DFT results

CuMn2V3P6O24 (P1) was studied in HSE06, where its calculated least direct gap equals 2.38 eV. CuBaSi2As3 (Pnma) was studied in r²SCAN, where its volume equals 23.1 Å³ per atom. Within r²SCAN, Zn12Cu5Ba2 (R-3m) is found to have an interband ε2 (3 eV) of 9.0 and an interband ε2 (5 eV) of 4.8. Within r²SCAN, Sr6Ag2Ga (Fmmm) is found to have a permittivity at 633 nm (ε1) of -9.9 and a permittivity at 633 nm (ε2) of 8.4. PuHgAc2O8 (P2/m) was studied in r²SCAN, where its volume equals 16.4 Å³ per atom. Within r²SCAN, ZrBa4O6 (R-3c) is found to have a distance to the next valence band of 0.09 eV. CaHf2WO8 (Cmmm) was studied in r²SCAN, where its electron mass (along a) equals 0.80 m_e, its electron mass (along c) equals 1.3 m_e and its electron mass (along b) equals 2.1 m_e. Within r²SCAN, TaW3 (Cmcm) is found to have an electrons per atom (filled shells, Ta 5d) of 4.0, a band centre from the Fermi level (filled shells, Ta 5d) of -2.50 eV, an electrons per atom (filled shells, W 5d) of 4.9 and a band centre from the Fermi level (filled shells, W 5d) of -2.63 eV. Ho3ONSe2 (C2/m) was studied in r²SCAN, where its energy of formation equals -2.62 eV per atom. Within r2SCAN shifted to the HSE06 gap, ScBiS3 (R3c) is found to have a refractive index at 589 nm (across c) of 3.39 and a refractive index at 589 nm (along c) of 3.23. Within HSE06, C14H21NO4 (P-1) is found to have a calculated least direct gap of 3.63 eV and a calculated band gap with spin-orbit coupling of 3.59 eV. PtPd2LaP (P4/nmm) was studied in r²SCAN, where its resistivity times mean free path along worst axis equals 22.2 ×10⁻¹⁶ Ω m². WFeZn2O6 (P1) was studied in r2SCAN+U, where its bulk modulus equals 157 GPa. OsCe3I3 (P21/m) was studied in r2SCAN+rVV10, where its mean electron mass equals 1.40 electron masses. Within r2SCAN+rVV10, UNdBr6 (Amm2) is found to have a site moments without 4f moments (U) of 2.75 μB. Ga5Ni3Y2 (Ibam) was studied in r²SCAN, where its volume equals 16.3 Å³ per atom.